Computed values

Ag segregant at the Σ11 (332)[1-10] STGB in fcc Cu, Cu substitutional site, 1.1 Å off the boundary plane, 1 solute/1.20 nm²; r2SCAN (remark: this method missed its lab check); segregation energy from a substitutional site in bulk Cu (negative if bound) -0.27 eV